Calculated properties

Compound & Symmetry & Functional & Result \\
\hline
Ti5Ru4Ga & P4/mmm & r2SCAN & per-atom electron population of the occupied Ga(4p) states 2.5; Ga 4p-band center vs. E_F (occupied states) -3.52 eV \\
hexagonal K3SmSi2O7 & P63/mcm & r2SCAN & per-atom electron population of the occupied O(2p) states 5.1; normalized first moment of the occupied O 2p projected density of states about the VBM -2.05 eV \\
triclinic C14H16N8O4Pt & P-1 & r²SCAN+rVV10 & per-atom electron population of the occupied N(2p) states 3.2; normalized first moment of the occupied N 2p projected density of states about the VBM -4.96 eV; per-atom electron population of the occupied H(1s) states 0.7; normalized first moment of the occupied H 1s projected density of states about the VBM -5.63 eV \\
monoclinic TlSbSe2 & P21/m & r²SCAN+rVV10 & per-atom electron population of the occupied Tl(6s) states 1.8; normalized first moment of the occupied Tl 6s projected density of states about the VBM -4.70 eV; per-atom electron population of the occupied Tl(6p) states 1.1; per-atom electron population of the occupied Sb(5s) states 1.9; normalized first moment of the occupied Sb 5s projected density of states about the VBM -8.52 eV; per-atom electron population of the occupied Sb(5p) states 2.5 \\
monoclinic KGeNbO5 & C2/c & r2SCAN & per-atom electron population of the occupied Nb(4d) states 2.5; normalized first moment of the occupied Nb 4d projected density of states about the VBM -3.32 eV; per-atom electron population of the occupied O(2p) states 5.0; normalized first moment of the occupied O 2p projected density of states about the VBM -1.93 eV \\
Nb4SiBi2 & I4/mcm & r2SCAN & per-atom electron population of the occupied Nb(4d) states 4.4; Nb 4d-band center vs. E_F (occupied states) -2.55 eV; per-atom electron population of the occupied Si(3p) states 2.7; Si 3p-band center vs. E_F (occupied states) -4.59 eV; per-atom electron population of the occupied Bi(6s) states 1.6; Bi 6s-band center vs. E_F (occupied states) -11.74 eV \\
tetragonal Cs2Rb5O2Br3 & I4/mmm & r²SCAN+rVV10 & per-atom electron population of the occupied Br(4p) states 5.8; normalized first moment of the occupied Br 4p projected density of states about the VBM -3.99 eV \\
Sr2CeThN4 & P2/m & r2SCAN & per-atom electron population of the occupied Ce(5d) states 1.8; normalized first moment of the occupied Ce 5d projected density of states about the VBM -1.85 eV; per-atom electron population of the occupied Ce(4f) states 0.9; normalized first moment of the occupied Ce 4f projected density of states about the VBM -0.88 eV; per-atom electron population of the occupied Th(6d) states 1.8; normalized first moment of the occupied Th 6d projected density of states about the VBM -1.91 eV \\
trigonal SrMnAsO6 & P312 & r²SCAN+U & per-atom electron population of the occupied Mn(3d) states 4.8; Mn 3d-band center vs. E_F (occupied states) -3.74 eV; per-atom electron population of the occupied As(4s) states 0.6; As 4s-band center vs. E_F (occupied states) -8.79 eV; per-atom electron population of the occupied As(4p) states 1.1; As 4p-band center vs. E_F (occupied states) -5.17 eV \\
NbAu3 & P4/mmm & r2SCAN & per-atom electron population of the occupied Nb(4d) states 4.3; Nb 4d-band center vs. E_F (occupied states) -2.47 eV; per-atom electron population of the occupied Au(5d) states 9.7; Au 5d-band center vs. E_F (occupied states) -4.72 eV \\
orthorhombic ZrVB3 & Cmcm & r2SCAN & per-atom electron population of the occupied Zr(4d) states 3.0; Zr 4d-band center vs. E_F (occupied states) -3.79 eV; per-atom electron population of the occupied V(3d) states 3.8; V 3d-band center vs. E_F (occupied states) -2.19 eV; per-atom electron population of the occupied B(2p) states 2.5; B 2p-band center vs. E_F (occupied states) -4.47 eV \\
monoclinic Sn3Te2Se & C2/c & r²SCAN+rVV10 & per-atom electron population of the occupied Sn(5s) states 1.9; Sn 5s-band center vs. E_F (occupied states) -6.64 eV; per-atom electron population of the occupied Sn(5p) states 1.9; per-atom electron population of the occupied Te(5s) states 1.8; Te 5s-band center vs. E_F (occupied states) -11.89 eV; per-atom electron population of the occupied Te(5p) states 4.3 \\
cubic AgCu3Ta4O12 & Im-3 & r2SCAN & per-atom electron population of the occupied Ag(4d) states 9.9; normalized first moment of the occupied Ag 4d projected density of states about the VBM -3.71 eV; per-atom electron population of the occupied Cu(3d) states 9.7; normalized first moment of the occupied Cu 3d projected density of states about the VBM -1.30 eV; per-atom electron population of the occupied Ta(5d) states 2.4; normalized first moment of the occupied Ta 5d projected density of states about the VBM -6.76 eV \\
orthorhombic Ca2GaRhO5 & Cmc21 & r2SCAN & per-atom electron population of the occupied O(2p) states 5.1; normalized first moment of the occupied O 2p projected density of states about the VBM -3.57 eV \\
Ca4Ni4Sn3 & Cmcm & r2SCAN & per-atom electron population of the occupied Ni(3d) states 9.0; Ni 3d-band center vs. E_F (occupied states) -1.60 eV; per-atom electron population of the occupied Sn(5s) states 1.6; Sn 5s-band center vs. E_F (occupied states) -7.75 eV; per-atom electron population of the occupied Sn(5p) states 3.8; Sn 5p-band center vs. E_F (occupied states) -2.50 eV \\
tetragonal Sr2AgZn4Sn3 & P-4m2 & r2SCAN & per-atom electron population of the occupied Sn(5p) states 4.0; Sn 5p-band center vs. E_F (occupied states) -2.66 eV \\
monoclinic TbPaSe4 & C2/m & r²SCAN+rVV10 & per-atom electron population of the occupied Tb(5d) states 1.8; per-atom electron population of the occupied Pa(6d) states 2.7; per-atom electron population of the occupied Pa(5f) states 1.6; normalized first moment of the occupied Pa 5f projected density of states about the VBM -1.32 eV; per-atom electron population of the occupied Se(4p) states 4.4; normalized first moment of the occupied Se 4p projected density of states about the VBM -1.95 eV \\
orthorhombic Pt5Cu2Si & Pbam & r2SCAN & per-atom electron population of the occupied Pt(5d) states 9.1; Pt 5d-band center vs. E_F (occupied states) -3.45 eV; per-atom electron population of the occupied Cu(3d) states 9.7; Cu 3d-band center vs. E_F (occupied states) -2.34 eV; per-atom electron population of the occupied Si(3p) states 2.7; Si 3p-band center vs. E_F (occupied states) -5.53 eV \\
hexagonal AlTi4N2S & P-6m2 & r2SCAN & per-atom electron population of the occupied Al(3p) states 2.3; Al 3p-band center vs. E_F (occupied states) -2.89 eV; per-atom electron population of the occupied Ti(3d) states 2.7; Ti 3d-band center vs. E_F (occupied states) -2.94 eV; per-atom electron population of the occupied N(2p) states 4.1; N 2p-band center vs. E_F (occupied states) -5.70 eV \\
rhombohedral Rb2NiRh3F12 & R-3m & r²SCAN+U & per-atom electron population of the occupied Rb(4p) states 6.0; Rb 4p-band center vs. E_F (occupied states) -11.40 eV; per-atom electron population of the occupied Ni(3d) states 8.1; Ni 3d-band center vs. E_F (occupied states) -4.36 eV; per-atom electron population of the occupied Rh(4d) states 7.2; Rh 4d-band center vs. E_F (occupied states) -2.97 eV \\
monoclinic C13H14Co & Pc & r²SCAN+rVV10 & per-atom electron population of the occupied Co(3d) states 7.6; normalized first moment of the occupied Co 3d projected density of states about the VBM -2.40 eV; per-atom electron population of the occupied C(2p) states 3.1; normalized first moment of the occupied C 2p projected density of states about the VBM -7.09 eV; per-atom electron population of the occupied H(1s) states 0.6; normalized first moment of the occupied H 1s projected density of states about the VBM -7.63 eV \\
C9H3Co2FO6 & C2/c & r²SCAN+rVV10 & per-atom electron population of the occupied O(2p) states 4.7; normalized first moment of the occupied O 2p projected density of states about the VBM -4.82 eV; per-atom electron population of the occupied F(2p) states 5.7; normalized first moment of the occupied F 2p projected density of states about the VBM -5.62 eV \\
hexagonal NiCu15 & P-6m2 & r2SCAN & per-atom electron population of the occupied Ni(3d) states 9.0; Ni 3d-band center vs. E_F (occupied states) -1.41 eV; per-atom electron population of the occupied Cu(3d) states 9.8; Cu 3d-band center vs. E_F (occupied states) -2.97 eV \\
tetragonal WNi6Ag & P4/mmm & r2SCAN & per-atom electron population of the occupied W(5d) states 5.0; W 5d-band center vs. E_F (occupied states) -3.83 eV; per-atom electron population of the occupied Ni(3d) states 8.8; Ni 3d-band center vs. E_F (occupied states) -1.92 eV; per-atom electron population of the occupied Ag(4d) states 9.8; Ag 4d-band center vs. E_F (occupied states) -5.19 eV \\